First-principles data

orthorhombic ScZr₂P [Cmcm, No. 63] by r2SCAN+SOC → V/N 20.1 Å3/atom
tetragonal TaMnPt₂ [I4/mmm, No. 139] by PET-OMat-S (machine-learned potential) → V/N 15.3 Å3/atom
LaRuNiGa2 [P4/nmm] by r²SCAN → V/N 18.2 Å3/atom
cubic YbPd₂ [Fd-3m, No. 227] by GGA-PBEsol (remark: doubtful: two programs disagree under PBEsol) → V/N 18.1 Å3/atom